Computed values

Li2MgRuO4 (lithium magnesium ruthenium oxide) (space group P2/m) by r²SCAN => maximum site-projected spin moment 1.262 μB
HfGeO4 (space group P4/nbm), Ti substituting for Hf, 1 in 8 by HSE06 => substitution energy E_sub 2.55 eV
Li2CaAg2P2 (space group R-3m), (10-11) surface, 10.9 Å film by MS-B86bl => ionization energy 3.44 eV
Sc-Rh-Zn compound Sc2RhZn (space group Fm-3m), neutral Zn on the Sc site (Zn_Sc), 32-site supercell, all Δμ = 0 relative to the elemental phases by PET-OMAD-S (machine-learned potential) => defect formation energy 0.91 eV
Cs3Ag3P2 (cesium silver phosphide) (space group R-3m), neutral P vacancy (V_P), 32-site supercell, all Δμ = 0 relative to the elemental phases by LDA (remark: doubtful: it includes the strain energy of another functional's geometry) => defect formation energy 2.77 eV
Al5P3AsSb (space group R3m), (11-20) surface, 4.0 Å film by r²SCAN => surface energy per unit area 0.65 J m-2
MgPt7Ge2Bi2 (space group Fmmm), Al replacing Ge (Al_Ge), sublattice concentration 1/4 by r²SCAN => lattice parameter a 5.585 angstrom, b 5.586 angstrom, c-axis length 30.25 angstrom, average bond length at the dopant site (5 nearest neighbors) 2.481 angstrom, relative variation of the volume per atom -0.117 %
ZrHf2SSe5 (space group Cm) by r²SCAN+D3(BJ) => cell volume per atom 24.8 Å³ per atom
Mg2IrSi2 (magnesium iridium silicide) (space group P4/mbm) by HSE06 => calculated band gap E_g 0.00 eV
RbSbTe2 (space group R3m), (11-20) surface, thickness t = 6.7 Å by PBEsol => surface energy per unit area 0.35 J m-2
Ba-Mg-Ag-Ga compound BaMgAgGa (space group R3m), (11-20) surface, thickness t = 9.4 Å by TM (remark: doubtful: it includes the strain energy of another functional's geometry) => surface energy per unit area 0.77 J m-2
Zn3Ru2OsF18 (zinc ruthenium osmium fluoride) (space group P3) by PBEsol => calculated band gap E_g 0.00 eV